{"compound": "tetragonal V5RuGe2", "space_group": "P-4m2, no. 115", "system": "under uniaxial strain of -1.6% in the [100] direction", "method": "DFT-HSE06", "volume [Å³ per atom]": 13}
{"compound": "CH3N3O2Se", "space_group": "P-1", "method": "HSE06+D3", "longest distance from C to its first shell of neighbours [Å]": 1.089}
{"compound": "tetragonal NbCrN", "space_group": "P4/nmm, no. 129", "method": "DFT-r2SCAN", "formation energy [eV per atom]": -0.8}
{"compound": "InGeTe3", "space_group": "R-3", "system": "-3% biaxial strain in the (0001) plane", "method": "HSE06+D3", "computed band gap [eV]": 0.9}